splitting of adsorbed SiH₂I into adsorbed SiH₂ and one iodine adatom on the silicon-terminated (210) face of HfSi (axis lengths b < c < a) by optB88-vdW//rev-vdW-DF2 (remark: the same calculation in rev-vdW-DF2 missed its lab check) => activation barrier from the adsorbed reactant 0.00 eV
reaction Ir(hfac)(CO)2* + O* → Ir(CO)2* + CF3C(O)2CHC(CF3)O* on Ir(211) precovered with 5.5 O per nm², 1.82 nm² cell, hfac: hexafluoroacetylacetonate by harmonic transition-state theory on optB88-vdW//rev-vdW-DF2 (remark: the same calculation in rev-vdW-DF2 missed its lab check on clean surfaces' barriers; the layer rearranges into a higher form than its reference, and a lower one may exist; the barrier may be too high, as the path starts above the reactants' lowest state; the search may have missed a lower arrangement of the layer; the barrier may be too low, as DFT didn't follow the whole path; DFT didn't follow the whole path; may be too fast, as any rise to the separated fragments isn't counted) => log10 of the forward rate constant in s⁻¹ (200 °C, per site at unit coverages) 1.2, log10 of the forward rate constant in s⁻¹ (300 °C, per site at unit coverages) 3.4, log10 of the forward rate constant in s⁻¹ (400 °C, per site at unit coverages) 4.9
CH₃OH* → CH₃* + OH* on CH₂CHCH₂-precovered Rh(211) (2.8 CH₂CHCH₂/nm²), surface cell area 1.07 nm² by harmonic transition-state theory on optB88-vdW//rev-vdW-DF2 (remark: the same calculation in rev-vdW-DF2 missed its lab check on clean surfaces' barriers) => log10 of the forward rate constant in s⁻¹ (200 °C) -4.2, log10 of the forward rate constant in s⁻¹ (300 °C) -1.2, log10 of the forward rate constant in s⁻¹ (400 °C) 1.0, log10 of the backward rate constant in s⁻¹ (300 °C, per site at unit coverages) -4.6, log10 of the reaction probability per collision from the gas (300 °C, if the layer doesn't block it) -12.0
polar orthorhombic ZrO₂ (space group Pca2_1) with 6.25% of the cations replaced by Ca and 12.5% by Ta, zero external stress, single Zr₂₆Ta₄Ca₂O₆₄ SQS cell, concerted ferroelectric switching via tetragonal geometry by r2SCAN+rVV10 => volume per cation site (at the transition state) 34.09 Å³, calculated band gap (at the transition state) 4.25 eV
bare In0.5Ga0.5As(110), N atom (bonded to 2 C, and to Ga of the surface) of intact adsorbed pyridine, coverage 0.69 per nm² by r2SCAN+rVV10 (remark: the alloy is an ordered stand-in) => bond length N-C 1.34 Å, bond length N-Ga (to the surface) 2.10 Å, height above the adsorbate-free surface's top heavy atom 1.2 Å
C_O near the a-SiO₂/a-InGaZnO₄ interface, 2.5 Å into the a-InGaZnO₄ from interface 2 by DFT (r2SCAN) (remark: one site in one model; a metastable level in HSE06; the glass itself may hold the carrier; includes a wider rearrangement of the stack; an unsure charge correction; its depth differs with its charge; the same calculation in HSE06 missed its lab check) => transition level above valence band of amorphous InGaZnO4 (+3/+2) 0.96 eV
monoclinic hafnium oxide (P2₁/c), complex of a Cu interstitial defect and a S dopant on an O site, ground-state configuration in each charge state by hybrid DFT (HSE06) (remark: not checked against measurements) => relaxation volume (charge +1, Fermi level at the valence band top) 8.7 Å³, relaxation volume (charge +1, Fermi level at the conduction band bottom) 8.7 Å³, slope of the formation energy with tensile biaxial strain in the (001) plane (charge +1, Fermi level at the valence band top) -342 meV/%, slope of the formation energy with tensile strain under uniaxial stress along [100] (charge +1, Fermi level at the valence band top) -10 meV/%
interstitially incorporated Y in amorphous W₅₀Si₂₀N₃₀, inserted into the largest voids, then relaxed, average over sites by DFT (r2SCAN) (remark: a learned potential made the glass) => Bader charge of Y (at rest) 1.77 e, Bader volume of Y (at rest) 13.1 Å³, magnetic moment of Y (at rest) 0 μB, distance from Y to its nearest atom (at rest) 2.32 Å
amorphous Al2O3 on amorphous InGa3Zn2O8, added O atom (bonded to 1 O at 1.30 Å and 1 Al at 2.02 Å with an angle of 121°; 2.2 Å into the amorphous Al2O3 from the interface) at interstitial O (charge +1; spin moment 1 μB; 2.2 Å into the amorphous Al2O3 from the interface) in a stack by hybrid DFT (HSE06) (remark: one small model of the interface; includes a wider rearrangement of the stack) => intrinsic-atomic-orbital (IAO) charge of O (ground state) -0.12 e
cubic yttrium oxide, Zn dopant on an Y site, Y site in a shell of 6 O, mean radius 2.28 Å, charge states +2 and +1 with net moments of 3 μB and 2 μB respectively, the +2 state being metastable by DD-r2SCAN (remark: the same atoms are lower as another defect; the host also self-traps holes; such values missed their lab check) => vertical photoionization energy (hole release from charge +2) 2.15 eV
cristobalite-like germanium diselenide (I4̄2d), Ni dopant on a Ge site, chemical potentials referenced to the elemental phases by rev-vdW-DF2 with HSE06 band edges (remark: not checked against measurements) => formation energy with Fermi level in mid gap 1.36 eV, most stable charge with Fermi level in mid gap -1 e
OH adsorbed at the bare (101̄0) face of β-Si₃N₄, molecular adsorption, coverage 0.76 nm⁻² by r2SCAN+rVV10 (remark: not checked against measurements) => adsorption energy (negative if bound) -5.62 eV
amorphous Ga-Zn-O with Ga:Zn = 1:2, Zn atom (bonded to 4 O at 1.92 to 2.05 Å) (the lower in coupling of 2 such), non-defective cell, melt-quench realization 5 by HSE06 on r2SCAN geometries (remark: such values missed their lab check; a learned potential made the glass; the sign means little, as η is near 1) => quadrupole coupling C_Q of ⁶⁷Zn -23.3 MHz
otherwise H-covered Si(110), band of the rock of SiH3 bonded to Si (mixed with the motion of the slab's own bonds; 2 modes per cell) at the reacting site after the step SiH3CH3(g) → SiH3* + CH3* (at two bonded surface atoms (bare Si and bare Si)), 1.3 nm² cell by r2SCAN+rVV10 (remark: the product may have lower forms) => share of the named motion in the band 79 %
an O vacancy near the interface of Al2O3 on Al0.25Ga0.75N(0001), 0.8 Å into the amorphous Al2O3 from interface 1, the Ga face, (0001), of Al0.25Ga0.75N against Al2O3, at a site bonded to 2 Al + 1 Ga by hybrid DFT (HSE06) (remark: one site in one model; this method missed its lab check) => isotropic Ga-69 hyperfine coupling of the atom with the most spin (charge state +1) 1470.3 MHz
SrO-terminated tetragonal SrTiO₃ (001), bare before modification, with 2.5 O/nm² substituted by 2 F each, reaction O(surface) + 2 HF(g) → 2 F(surface) + H2O(g), 1.21 nm² surface cell by rev-vdW-DF2//r2SCAN+rVV10 (remark: not checked against measurements) => mean reaction energy (from zero up to this coverage) -2.47 eV, mean reaction energy (from 0.8 per nm² up to this coverage) -2.41 eV
antipolar o-phase of Hf₀.₅Zr₀.₅O₂ with space group P 2_1/b 2_1/c 2_1/a (Pbca), epitaxial constraint: polar phase (101), biaxial strain +3%, orientation of lowest energy for this phase, 1 SQS, Hf₁₆Zr₁₆O₆₄ by r2SCAN+rVV10 (remark: not checked against measurements) => energy relative to the polar Pca21 film -5.5 meV per formula unit
amorphous In-Ga-Zn oxide (In:Ga:Zn = 2:1:1), In atom (with a share of the trapped electrons; neighbours O at 2.12, 2.12, 2.22 and 2.51 Å; nearest metal In at 2.89 Å; 4.39 Å from the defect) at interstitial H (charge -1; as a hydroxyl; nearest metals Zn at 2.6 Å, In at 2.7 Å, In at 3.0 Å, In at 3.1 Å and In at 3.1 Å) by LAK on r2SCAN geometries (remark: such values missed their lab check, which had only other elements; a learned potential made the glass; metals trap two of the electrons, and in HSE06 such forms are almost never as stable as charge +1; includes a lasting rearrangement of the glass) => quadrupole coupling C_Q of ¹¹⁵In -261 MHz, field-gradient asymmetry η 0.78
Ti(HN(CH3)2)(N(CH3)2)Cp(NH) adsorbed on N/Ti-terminated TiN(100) by optB88-vdW//rev-vdW-DF2 (remark: the same calculation in rev-vdW-DF2 missed its lab check; some starts fell apart, so it may be short-lived) => formation energy (against Ti(s), CH4(g), NH3(g) and H2(g)) 5.34 eV
molybdenum-doped rutile GeO₂ (P42/mnm), 4.17% Ge-site substitution, 1.5×10²¹ cm⁻³, regularly spaced neutral dopants, constrained to the pristine r2SCAN cell, no SO coupling by HSE06 on r2SCAN geometries (remark: not checked against measurements) => mean energy of the second-lowest minority-spin Mo d level in the conduction band (above the valence band edge) 5.42 eV, bottom of the second-lowest minority-spin Mo d level in the conduction band (above the valence band edge) 5.35 eV, top of the second-lowest minority-spin Mo d level in the conduction band (above the valence band edge) 5.50 eV, filling of the second-lowest minority-spin Mo d level in the conduction band 0.0 %, share on Mo of the second-lowest minority-spin Mo d level in the conduction band 71 %
gas-phase dissociative electron attachment e⁻ + MoCl3(NCMe) → MoCl2(NCMe)⁻ + Cl, NCMe: acetonitrile by CCSD(T)//ωB97X-D3(BJ) (remark: not checked against measurements; a ground state's spin is unsure) => thermochemical threshold energy at 0 K 1.19 eV
hydroxylated α-cristobalite SiO₂(101) (single silanols, 4.9 OH/nm²), band of the O-H stretch of weakly hydrogen-bonded OH bonded to Si (one mode per cell) at the reacting site after the step Ga-O-H* + HfCl4 → Ga-O-HfCl3* + HCl (earlier: GaMe3 binds at O-H and loses Me as CH4, then H2O replaces the grafted group's Me with OH, releasing CH4 (twice)), cell area 1.6 nm² by rev-vdW-DF2 (remark: not checked against measurements; the product may have lower forms) => infrared intensity (per cell, field normal to the surface) 18 km/mol
Mo(110)/m-HfO₂(010)/Mo(110) stack with 5.6 extra O atoms per nm², O atom (bonded to 2 Hf at 2.00 to 2.07 Å and 1 Mo at 2.20 Å; 2.8 Å from the defect's centre; 2.0 Å into the monoclinic HfO2(010) from the electrode's outer plane) at Si on Mo's site (0.4 Å into the electrode from the electrode's outer plane) in a stack by LAK ΔSCF on r2SCAN geometries (remark: atoms' shifts narrowly missed their lab check; one small model of the interface; includes a wider rearrangement of the stack) => core-level O 1s binding-energy shift (relative to the same atom without the defect) -0.33 eV
amorphous In-Ga-O with In:Ga = 1:2, O atom (of a hydroxyl; neighbours Ga at 1.94 Å (which has 4 O), Ga at 2.04 Å (6 O), In at 2.46 Å (3 O); H at 0.982 Å; 0.98 Å from the defect) at interstitial H (charge -1; as a hydroxyl; nearest metals Ga at 2.5 Å, Ga at 2.6 Å, In at 2.9 Å, In at 3.1 Å and Ga at 3.3 Å) by DFT (r2SCAN) (remark: such values missed their lab check; a learned potential made the glass; it may ionize in a larger cell; metals trap two of the electrons, and in HSE06 such forms are almost never as stable as charge +1; the sign means little, as η is near 1) => quadrupole coupling C_Q of ¹⁷O -5.17 MHz, field-gradient asymmetry η 0.91